Calculated properties

tetragonal RuCo2Ni2Al5(110) [P4mm, #99], d_slab = 8.2 Å by HSE06 => calculated band gap Eg 0.00 eV
orthorhombic NbMoSn2S8 [Pmm2, #25], substitutional antimony on the tin site (Sb_Sn) (site 2 of 2), 1/4 substitution by HSE06 (remark: doubtful: it includes the strain energy of another functional's geometry) => substitution energy 0.25 eV